Simulation summary

We ran PBEsol ΔSCF on r²SCAN+rVV10 geometries on an I atom (bonded to Ti of the surface) of reacted SiH2I2 (split into FH2ISi (with F from the slab, with no bond to the surface) and I (on Ti)) on fluorinated anatase TiO2(101), with 5.2 terminal F and 5.2 bridging F per nm² (coverage 0.86 per nm²) (remark: its lab check passed, but had no case like this; other products may be lower) and found that its core-level I 3d5/2 binding energy (from the vacuum level of the adsorbate-free surface, calibrated to one measured line) is 625.62 eV.
When an I atom (in I3Si; bonded to Si) of reacted SiI4 (split into I3Si (on Hf and O) and I (on Hf)) on clean (-111)-oriented monoclinic HfO2 surface (adsorbate coverage of 0.76 per nm²) is calculated with HSE06 ΔSCF on r²SCAN+rVV10 geometries (remark: its lab check passed, but had no case like this; other products may be lower), the core-level I 3d5/2 binding energy (from the vacuum level of the adsorbate-free surface, calibrated to one measured line) is 625.96 eV.
We ran RPBE ΔSCF on r²SCAN+rVV10 geometries on an I atom (bonded to 3 W of the surface) of reacted HI (split into I (on W) and H (on W)) on clean (110) surface of tungsten (adsorbate coverage of 0.88 per nm²) (remark: its lab check passed, but had no case like this; other products may be lower) and found that its core-level I 3d5/2 binding energy (from the Fermi level, calibrated to one measured line) is 620.34 eV.